Simulation summary

PaNpO₆ in I4/mmm, no. 139 by r2SCAN -> conduction-band density-of-states effective mass 47 mₑ, effective density of states for electrons at T = 300 K 8.2e+21 cm⁻³, energy of the next conduction band above the lowest one 0.58 eV, hole effective mass m_h* 0.86 mₑ, hole DOS mass m_dh 1.1 mₑ, effective DOS N_v (T = 300 K) 2.8e+19 cm⁻³
CsBiCr2O8 in P-3 by r2SCAN -> conduction-band density-of-states effective mass 7.5 mₑ, effective density of states for electrons at T = 300 K 5.2e+20 cm⁻³, energy of the next conduction band above the lowest one 0.10 eV, hole effective mass m_h* 6.5 mₑ, hole DOS mass m_dh 5.1 mₑ, effective DOS N_v (T = 300 K) 2.9e+20 cm⁻³
Fr₂Li₂CoO₄ in P-1, no. 2 by r2SCAN+U -> conduction-band density-of-states effective mass 18 mₑ, effective density of states for electrons at T = 300 K 2e+21 cm⁻³, energy offset of the next same-spin conduction band 0.04 eV, hole effective mass m_h* 12 mₑ, hole DOS mass m_dh 12 mₑ, effective DOS N_v (T = 300 K) 9.8e+20 cm⁻³
Li₅SbS₄ in Immm, no. 71 by r2SCAN -> conduction-band density-of-states effective mass 1.1 mₑ, effective density of states for electrons at T = 300 K 2.9e+19 cm⁻³, energy of the next conduction band above the lowest one 0.26 eV, hole effective mass m_h* 0.53 mₑ, hole DOS mass m_dh 2.6 mₑ, effective DOS N_v (T = 300 K) 1e+20 cm⁻³
half-Heusler ZrCoSb in F-43m, no. 216 by r2SCAN -> conduction-band density-of-states effective mass 3.9 mₑ, effective density of states for electrons at T = 300 K 1.9e+20 cm⁻³, energy of the next conduction band above the lowest one 0.81 eV, hole effective mass m_h* 1.3 mₑ, hole DOS mass m_dh 5.4 mₑ, effective DOS N_v (T = 300 K) 3.2e+20 cm⁻³
Nb₃V(PO₄)₆ in P1, no. 1 by r2SCAN+U -> conduction-band density-of-states effective mass 6.7 mₑ, effective density of states for electrons at T = 300 K 4.4e+20 cm⁻³, energy offset of the next same-spin conduction band 0.00 eV, separation between E_c↑ and E_c↓ 0.03 eV, hole DOS mass m_dh 15 mₑ, effective DOS N_v (T = 300 K) 1.5e+21 cm⁻³
TaNbO₂N₂ in C2/m, no. 12 by r2SCAN -> conduction-band density-of-states effective mass 2.7 mₑ, effective density of states for electrons at T = 300 K 1.1e+20 cm⁻³, energy of the next conduction band above the lowest one 0.39 eV, hole effective mass m_h* 2.3 mₑ, hole DOS mass m_dh 5.9 mₑ, effective DOS N_v (T = 300 K) 3.6e+20 cm⁻³
zinc silicate phase II by r2SCAN -> conduction-band density-of-states effective mass 0.36 mₑ, effective density of states for electrons at T = 300 K 5.4e+18 cm⁻³, energy of the next conduction band above the lowest one 3.79 eV, hole effective mass m_h* 5.2 mₑ, hole DOS mass m_dh 15 mₑ, effective DOS N_v (T = 300 K) 1.5e+21 cm⁻³